Compound & Case & Theory & Remark & Result \\
\hline
uncovered (111) face of copper & band of the bend of CH bonded to two C and Cu (the 7th highest in wavenumber of 8 such; 2 modes per cell) at the reacting site after the step RuCp2 → Ru(C5H5)* + C5H5*, supercell cross-section 0.9 nm² & PBEsol & not checked against measurements; the product may have lower forms & infrared intensity (per cell, field normal to the surface) 20 km/mol \\
gaseous Mn(OH)(hfac) & name: (hexafluoroacetylacetonato)(hydroxo)manganese & ωB97M-V//ωB97X-D3(BJ) & - & change in the cation's energy on relaxing from the neutral's geometry -1.10 eV \\
aqueous cleavage of the In-O bond of In(OH)2(H2O)-OGa(OH)2(H2O) (a cluster model of an oxide of In, Ga, Zn or Sn, such as IGZO or ITO) by HF with H3O⁺ & extra explicit H2O: 3, etchant: 1 mol/L, preassociated, pathway: metal binds incoming ligand first & B3LYP-D4/C-PCM & this method missed its lab check; the metal has fewer neighbors than in many solids, so may react far more easily than its film; the metal may hold too few waters; ωB97M-V's barriers on metals are below measured ones; forms with a further bridge, which can be much lower, were left out & Gibbs energy rise at 25 °C (between the two points that set ωB97M-V's barrier) 50.6 kJ/mol \\
Pd_3 supported on non-terminated Si(100) with a p(2×2) buckled-dimer structure & most stable isomer not lying flat on the surface & r²SCAN+rVV10 & may include a change of the surface itself; an atom lies within the surface & shortest Pd-Pd distance within the cluster 2.67 Å; shortest distance to a surface Si atom 2.36 Å; net Hirshfeld spin moment on the cluster 0.0 μB; adhesion energy against the free cluster frozen in this shape (positive if bound) 9.22 eV \\